DFT results

With r²SCAN, we obtain for orthorhombic Y2Ir3Ge5 [Ibam, orthorhombic] (r2SCAN-optimized geometry with lattice parameters c < a < b) a product ρλ of resistivity and mean free path (constant mean free path, along a) of 32.9 ×10⁻¹⁶ Ω m², a product ρλ of resistivity and mean free path (constant mean free path, along b) of 28.1 ×10⁻¹⁶ Ω m², a product ρλ of resistivity and mean free path (constant mean free path, along c) of 30.1 ×10⁻¹⁶ Ω m² and a product ρλ of resistivity and mean free path (constant mean free path, from the conductivity's mean over directions) of 30.3 ×10⁻¹⁶ Ω m².
Calculations on a single Os adatom at an A-type step on Os(0001) with transition-state theory on r2SCAN+rVV10 (remark: this method missed its lab check on barriers; the prefactor is assumed, and may be tenfold off) yield a rate per path of descending the step by exchange (25 °C) of 0.0011 s⁻¹, a rate per path of descending the step by exchange (100 °C) of 1.5 s⁻¹, a rate per path of descending the step by exchange (250 °C) of 5400 s⁻¹ and a rate per path of descending the step by exchange (400 °C) of 510000 s⁻¹.